## TaAu₃ (Pmmn)
r2SCAN results
formation energy: -0.02 eV per atom